Calculated properties

* MnPt₉Zn₂ (P4/mmm): r2SCAN meta-GGA sizes of spin moments (with spin-orbit coupling, Mn) 4.01 μB, net spin moment (with spin-orbit coupling) 4.04 μB per formula unit
* RbCu₂ThCl₈ (P-1): r2SCAN+rVV10 sizes of spin moments (with spin-orbit coupling, Cu) 0.33 μB